ωB97M-V//ωB97X-D3(BJ) run on appearance of Cl⁺ from gaseous YCl₃(CO) under electron impact (co-products: YCl₂(CO) + 2 e⁻) (remark: not checked against measurements) finished: thermodynamic energy threshold E_thr at 0 K = 18.12 eV
detailed balance with unit sticking on rev-vdW-DF2 run on AlFI₂ adsorbed on the Al/Rh termination of RhAl(110) (remark: this method missed its lab check on binding energies; a bond is so stretched that an adsorbate may be little more than its pieces; some starts fell apart, so it may be short-lived) finished: common logarithm of the desorption rate coefficient k_des in s⁻¹ at 200 °C = -15.8, common logarithm of the desorption rate coefficient k_des in s⁻¹ at 300 °C = -10.1, common logarithm of the desorption rate coefficient k_des in s⁻¹ at 400 °C = -6.2
ωB97M-V/SMD//B3LYP-D4 with no outer waters run on complex formation step NH₃ + [Ir(NH₃)₅(H₂O)]³⁺ ⇌ [Ir(NH₃)₆]³⁺ + H₂O in aqueous medium (remark: this method missed its lab check; the method's mean absolute error on like measurements is 8.1 log units) finished: decadic logarithm of the complexation constant at 25 °C = 11.1, Δ_rG° at 25 °C = -63.4 kJ mol⁻¹
ωB97M-V//ωB97X-D3(BJ) run on the gas-phase dissociative electron attachment e⁻ + ScH2 → ScH + H⁻ (remark: not checked against measurements; a ground state's spin is unsure; spin-contaminated) finished: thermodynamic energy threshold E_thr at 0 K = 1.98 eV
DFT-r2SCAN run on 180° DW on (21-30) in wurtzite-type ZnO, an IDB* with a kink every 2½ cells, whose step moves those kinks, at +2% biaxial strain across the polar axis (remark: not checked against measurements) finished: domain wall energy per unit area = 163.1 mJ/m², E_a for one-step motion of the whole domain wall, per unit area = 64.9 mJ/m², polarization jump across the domain wall = 152.3 μC cm⁻²
DFT-PBEsol run on Ruddlesden-Popper Sr4Ti3O10 with 2 Al for Ti and 1 O vacancy in 2 formula units, lowest arrangement found, stress-free, space group Amm2, the ideal Ruddlesden-Popper cell's axes a ≤ b (remark: not checked against measurements; includes local shifts around the defects) finished: site-averaged Ti polar displacement δ_a = 0.000 Å, average polar displacement of Ti along b = 0.000 Å, c component of the average Ti polar displacement = 0.036 Å, ionic contribution to the polarization based on formal charges = 2.6 μC cm⁻²
HSE06-D3(BJ)//r2SCAN+rVV10 run on otherwise unpassivated GaN(11-20) surface, reaction H2(g) + CH3* → H* + CH4(g) (exchange with a surface group; the molecule's H atom bonds to the surface group's C atom, and the rest of the molecule stays on the surface) at a surface Ga atom, a neighbouring N bears H, 1.14 nm² cell (remark: not checked against measurements; a state may be no true minimum) finished: activation barrier from the adsorbed state = 1.26 eV, energetic span δE, max(E_j − E_i) with state j after state i, desorption included = 1.26 eV
DFT-r2SCAN run on an O vacancy in amorphous In-Ga-Zn oxide (In:Ga:Zn = 10:1:1), 177-atom sample no. 6, Fermi level at the conduction band minimum, against ½O2 (remark: a learned potential made the glass; not checked against measurements; corrected for the glass's own relaxation; the neutral vacancy may ionise in a larger cell) finished: min. E_f over sites (charge state 0) = 2.34 eV
r2SCAN on r2SCAN+rVV10 geometries run on hydrogenated amorphous silicon carbonitride (SiCN:H) with 21% H (modelled as Si46N32C26H28), one NH3 molecule, at one cell's lowest site, centred 1.57 Å from the nearest atom of the undisturbed glass, closest contact H to H 1.62 Å (remark: not checked against measurements; the glass is a bond-switching model; bonds of the glass change; for the intact gas, which may also react with the glass) finished: ΔE_sol (free gas → dissolved state, negative if exothermic) = -0.42 eV
r2SCAN ΔSCF run on beta-trisilicon tetranitride, Mg–C complex (Mg_Si–C_N), charge -1, on the N site with 3 Si at 1.73 Å, atom: Si with 3 N at 1.73 to 1.76 Å and 1 C at 1.82 Å, 1.8 Å from the defect (remark: such values missed their lab check; the frozen core may make Si's shifts 10 to 20% too large) finished: binding-energy shift of the Si 2p photoemission peak from its position in the defect-free material = -0.92 eV, Si 2p BE shift due to initial-state effects, relative to the perfect lattice = -0.78 eV, final-state relaxation contribution to the Si 2p BE shift from the perfect-lattice value = -0.14 eV
scalar-relativistic LDA run on neutral Zn atom interacting with a neutral Au atom in vacuum, lowest electronic state found, relative to the separate atoms (remark: not checked against measurements) finished: interaction energy at a separation of 0.35 Å = 8231.1 eV, interaction energy at a separation of 0.4 Å = 5614.0 eV, interaction energy at a separation of 0.45 Å = 3959.8 eV, interaction energy at a separation of 0.5 Å = 2845.5 eV, interaction energy at a separation of 0.6 Å = 1493.5 eV, interaction energy at a separation of 0.7 Å = 823.0 eV
HSE06 on r2SCAN geometries run on non-crystalline In–Ga–Zn oxide with [In]:[Ga]:[Zn] = 1:3:2, O atom (of a hydroxyl; neighbours Ga at 1.90 Å (which has 4 O), Ga at 1.96 Å (4 O); H at 0.995 Å; 0.99 Å from the defect) at an O vacancy holding two H (charge +2; as one H on metal and a hydroxyl; the missing O was bonded to 2 In and 1 Ga; nearest metals Ga at 1.9 Å, In at 2.1 Å, In at 2.2 Å, Ga at 3.2 Å and Ga at 3.2 Å) (remark: such values missed their lab check; a learned potential made the glass) finished: nuclear quadrupole coupling constant C_Q of ¹⁷O = 6.48 MHz, electric field gradient asymmetry parameter = 0.36
DFT-r2SCAN run on cerium-doped tetragonal-phase ZrO₂ (P42/nmc), doping level 37.5% of cation sites, stress-free, one quasi-random Zr20Ce12O64 cell (remark: the same calculation in r2SCAN+rVV10 missed its lab check; the tetragonal cell is distorted, and is tetragonal only on average) finished: mean static dielectric constant at fixed strain = 46.0, smallest principal component of the clamped static dielectric tensor = 27.2, intermediate principal value of the clamped static dielectric tensor = 52.0, highest principal static relative permittivity at constant strain = 58.7
RPBE run on Au [Fm-3m], Co migration by the vacancy mechanism, path: the lowest for long-range travel, on Au's site, paired with a vacancy of Au (remark: a rival form or path lies close; the same calculation in PBEsol missed its lab check) finished: migration volume ΔV_m = ∂E_m/∂P = 3.8 Å3, biaxial strain sensitivity of the activation energy for migration, (111) plane, tension positive, signed minimum over orientations = -23 meV/%, dE_m/dε for in-plane biaxial strain, (111) plane (ε > 0 in tension, max. over orientations) = -10 meV/%, minimum strain derivative of the migration barrier over orientations, uniaxial stress along [100] (tensile strain positive) = -38 meV/%, maximum strain derivative of the migration barrier over orientations, uniaxial stress along [100] (tensile strain positive) = 16 meV/%
B2GP-PLYP-D3(BJ)//ωB97X-D3(BJ) run on the gas-phase dissociative ionization e⁻ + Ir(dmae)2 → Ir(dmae)⁺ + dmae + 2 e⁻, dmae: 2-dimethylaminoethoxo (remark: not checked against measurements) finished: thermodynamic energy threshold E_thr at 0 K = 12.05 eV
LAK run on interstitial-type H defect in an electrode/dielectric/electrode stack of W(110) and amorphous HfO₂, 8.7 Å from the electrode's outer plane at interface 1, in the amorphous HfO2, 8.8×10¹³ per cm² (remark: one site in one model) finished: charge state at the electrode Fermi level = -1 e, Bader charge transfer from defect to electrode, in electrons gained by the electrode = -0.34, Bader charge of the H atom = -0.58 e
HSE06 ΔSCF run on a-Al₂O₃/bixbyite In₂O₃(001), O atom (bonded to 2 Al at 1.80 to 1.93 Å and 1 In at 2.20 Å; 0.2 Å into the amorphous Al2O3 from the interface) in a stack (remark: atoms' shifts narrowly missed their lab check; one small model of the interface; includes this model's interface dipole) finished: core-level O 1s binding-energy shift (relative to the mean line inside the bixbyite In2O3) = 0.15 eV
HSE06 + transition-state theory with r2SCAN prefactors run on an O vacancy in amorphous Ga-Zn oxide (Ga:Zn = 2:1), 168-atom sample no. 8 (remark: a learned potential made the glass; not checked against measurements; corrected for the glass's own relaxation) finished: log10 of the defect diffusion coefficient in cm²/s for charge state +2 at 100 °C = -21.5, log10 of the defect diffusion coefficient in cm²/s for charge state +2 at 200 °C = -17.4, log10 of the defect diffusion coefficient in cm²/s for charge state +2 at 300 °C = -14.8, log10 of the defect diffusion coefficient in cm²/s for charge state +2 at 400 °C = -13.0
r2SCAN-D4//ωB97X-D3(BJ) run on reaction intermediate along the gas-phase insertion pathway from AlF₃ and SiH₂ to Al(SiH₂F)F₂, singlet, with both the old and the new bonds (remark: not checked against measurements) finished: H − H(separated reactants) at 298 K = -155.0 kJ mol⁻¹
ωB97M-V//r2SCAN+rVV10 run on MgO (bulk) [Fm-3m], etch reaction MgO(s) + 2 HCl(g) + CO(g) → MgCl2(CO)(g) + H2O(g) (remark: only r2SCAN+rVV10 has a lab check's verdict) finished: ΔE_overall per atom removed = 1.07 eV
transition-state theory on rev-vdW-DF2//r2SCAN+rVV10 run on Co native oxide surface model: wurtzite CoO(0001), 5.7 OH/nm², all bridging, reaction MoCl5 → MoCl4* + Cl* at a full inhibitor layer of acetylacetone (enol) (bound by Hacac + OH* → C5H7O2* + H2O; 2.8 per nm²), 1.40 nm² cell, gas at 10 Pa (remark: not checked against measurements; a higher saddle may lie on the way; from a constrained structure, not a true saddle; its electronic state is in doubt; other bonds change too; this method nearly closes the oxide's gap; with estimated vibrations) finished: log10 of the reverse rate constant in s⁻¹ at 400 °C = 8.8
r2SCAN+rVV10 run on Hf₀.₅Zr₀.₅O₂ with the monoclinic P21/c structure, Sb acceptors on 18.8% of the cation sublattice, O-site vacancies (4.69%) providing charge compensation, stress-free, one quasi-random Hf13Zr13Sb6O61 cell finished: theoretical density = 7.543 g/cm³, effective polar phonon frequency = 311 cm⁻¹
scalar-relativistic MP2 run on neutral Rb atom interacting with a neutral La atom in vacuum, lowest electronic state found, spin-unrestricted (remark: unlike r2SCAN's) finished: number of spin-up minus spin-down electrons with the atoms 0.6 Å apart = 2, number of spin-up minus spin-down electrons with the atoms 1.2 Å apart = 0.00, number of spin-up minus spin-down electrons with the atoms 1.3 Å apart = 0.00, number of spin-up minus spin-down electrons with the atoms 1.6 Å apart = 2
vdW-DF2 run on HCl on clean Ni(111), coverage 1.20 per nm², reacted: split into Cl (on Ni) and H (on Ni), 1 Cl-H bond opened (remark: the same calculation in r2SCAN+rVV10 missed its lab check; other products may be lower) finished: energy change on reactive adsorption of the gas-phase molecule (negative if exothermic) = -1.35 eV
ωB97X-D3(BJ) run on gaseous BeMe⁻, singlet, anion of: methylberyllium finished: zero-point vibrational energy = 0.924 eV, lowest harmonic vibrational frequency = 506 cm⁻¹, highest harmonic vibrational frequency = 3054 cm⁻¹
RPBE//rev-vdW-DF2 run on Mo(NH₂)(HF)F₅* dissociation to Mo(NH₂)F₅* + HF* on β-Mo₂N(001) (Mo/N termination) finished: activation energy from the adsorbed reactant = 0.11 eV
HSE06 + transition-state theory with r2SCAN prefactors run on an O vacancy in amorphous In-Ga-Zn oxide (In:Ga:Zn = 4:1:1), 174-atom sample no. 6 (remark: a learned potential made the glass; not checked against measurements) finished: log10 of the defect diffusion coefficient in cm²/s at 200 °C, with the Fermi level at the CBM and trapping at charge 0 = -11.4, log10 of the defect diffusion coefficient in cm²/s at 300 °C, with the Fermi level at the CBM and trapping at charge 0 = -9.7, log10 of the defect diffusion coefficient in cm²/s at 400 °C, with the Fermi level at the CBM and trapping at charge 0 = -8.5
ωB97M-V/C-PCM//B3LYP-D4 run on the aqueous cleavage of the Si-Si bond of Si(SiH3)(OH)2-SiH3 (a cluster model of silicon) by water (helped by NH3), 3 further explicit waters, etchant at 1 mol/L, associative path (remark: this method missed its lab check) finished: ΔG_RC relative to isolated reactants (T = 25 °C) = 19.6 kJ mol⁻¹, G(TS1) − G(separated reactants) for Si–O bond formation with H transfer at 25 °C = 53.9 kJ mol⁻¹, free energy ΔG of the reaction intermediate referenced to infinitely separated reactants (adduct, 25 °C) = 44.2 kJ mol⁻¹, relative free energy of the product complex (PC) at 25 °C, with the sum of the isolated reactants set to zero = -84.3 kJ mol⁻¹
ωB97X-D3(BJ) run on metathesis reaction Zn(CH₃)₂ + AlH₃ → ZnH(CH₃) + AlH₂(CH₃) in the gas phase finished: r_Zn–H (new bond in product 1) = 1.54 Å, Mayer bond order of the new Zn-H bond in the first product = 0.94, first product's Hirshfeld charge on zinc = 0.41 e, interatomic distance R(Al-C) of the newly created bond in the second product = 1.95 Å, Mayer bond order of the new Al-C bond in the second product = 1.07, Hirshfeld charge of the aluminum atom in the second product = 0.52 e
LAK on r2SCAN geometries run on amorphous InGaZnO4, Zn atom (bonded to 4 O; 2.84 Å from the defect) at an O vacancy (charge 0; the missing O was bonded to 1 In, 1 Ga and 2 Zn; nearest metals In at 1.7 Å, Ga at 1.7 Å, Zn at 2.4 Å, Zn at 2.8 Å and In at 3.6 Å) (remark: such values missed their lab check; a learned potential made the glass) finished: QCC C_Q for Zn-67 = 27.6 MHz
B2GP-PLYP-D3(BJ)//ωB97X-D3(BJ) run on gaseous Pd(O2CH)2, name: bis(formato)palladium (remark: not checked against measurements) finished: vertical IP = 10.10 eV, adiabatic IP = 10.03 eV, vertical electron affinity = 1.42 eV, adiabatic electron affinity (AEA) = 2.57 eV, vertical detachment energy of the anion = 3.95 eV
transition-state theory on optB88-vdW//r2SCAN+rVV10 run on bare W(110), reaction Hf(OiPr)4 → C12H27HfO4* + H* (by C-H scission; Hf(OiPr)4 = tetraisopropoxohafnium) at a full inhibitor layer of (dimethylamino)trimethylsilane (bound by SiMe3(NMe2) → SiC5H14N* + ½ H2; 2.0 per nm²), 1.48 nm² cell, gas at 10 Pa (remark: not checked against measurements; an unconfirmed saddle; assumes that the H is carried off; the inhibitors move aside, over an unknown barrier; with estimated vibrations) finished: log10 of the net rate per site in s⁻¹ at 150 °C, ignoring competing reactions = -8.8, log10 of the net rate per site in s⁻¹ at 250 °C, ignoring competing reactions = -8.4, log10 of the net rate per site in s⁻¹ at 350 °C, ignoring competing reactions = -8.0